Computed values

Compound	Theory	RI at 589 nm (along a)	n (E ∥ b, λ = 589 nm)	Refractive index at 589 nm for light polarized along c
orthorhombic Li3CrF6	r²SCAN+U shifted to the HSE06 gap	1.46	1.47	1.48